First-principles data

Cs2RbHgH5 (No. 140) by r2SCAN meta-GGA => electrons per atom (filled shells, H 1s) 1.6, band centre from the valence band top (filled shells, H 1s) -1.88 eV
Ca3Pd4Si4 (No. 71) by r2SCAN meta-GGA => mean Bader basin volume (Ca) 13.6 Å³, mean Bader basin volume (Pd) 23.5 Å³, mean Bader basin volume (Si) 19.3 Å³
MgRh2Ga3 (Cmmm) by r2SCAN meta-GGA => mean Bader basin volume (Mg) 7.3 Å³, mean Bader basin volume (Rh) 23.2 Å³, mean Bader basin volume (Ga) 17.1 Å³
CuPdSe2 (No. 53) by r2SCAN meta-GGA => nearest neighbours (Cu–Se) 2.41 Å, nearest neighbours (Pd–Se) 2.45 Å